{"formula": "CuPt-ordered Ga0.5Al0.5As", "sg": "R3m, #160", "case": "at p = 0.5 GPa", "xc": "HSE06@PBE", "calculated band gap [eV]": 1.43}
{"formula": "TaWMo2As4", "sg": "Pmm2, #25", "xc": "PBEsol", "calculated band gap [eV]": 0.00}